Simulation summary

compound  case  functional  remark  decadic logarithm of the uptake rate ratio r(Ru(0001))/r(HfO2) at 150 °C  decadic logarithm of the uptake rate ratio r(Ru(0001))/r(HfO2) at 250 °C  decadic logarithm of the uptake rate ratio r(Ru(0001))/r(HfO2) at 350 °C
clean Ru(0001) surface versus an a-HfO2 surface with 6.7 OH groups per nm²  initial uptake of tetrakis(dimethylamido)hafnium after the inhibitor 1,3-dimethylimidazol-2-ylidene (100 Pa; a layer with a one-molecule gap in each cell wherever it stays), 10 Pa precursor partial pressure  transition-state theory on rev-vdW-DF2//r2SCAN+rVV10 (no better than guessing on published processes)  this method missed its lab check on sticking probabilities; first steps on ideal surfaces, not a film's selectivity; one patch of a glass that a learned potential made; this approach missed its lab check on selectivity; uptake on Ru(0001) is rough  -15.7  -14.7  -13.8